We ran hybrid DFT (HSE06) on PdNiK2F6 [P4/mmm] and found that its calculated band gap is 3.6 eV. We ran GW (G₀W₀@r2SCAN) on SiBPO6 [P1] (start: r²SCAN) and found that its calculated band gap is 10.1 eV. When Li2SrTiO4 [I-42m] is calculated with an optimally tuned hybrid with spin-orbit coupling, the calculated band gap is 7.6 eV. We ran r2SCAN+rVV10 on RbY2CuS6 [C2/m] and found that its calculated band gap is 0.7 eV. When chromium(II) chloride [Immm] is calculated with r2SCAN+U+rVV10, the calculated band gap is 2.6 eV. We ran r2SCAN+rVV10 on LiMnF4 [P21/c] and found that its calculated band gap is 1.9 eV. We ran HSEsol on Al6Ba2S11 [P1] and found that its calculated band gap is 3.1 eV. We ran hybrid DFT (HSE06) on MgI2 [P63mc] and found that its calculated band gap is 4.3 eV.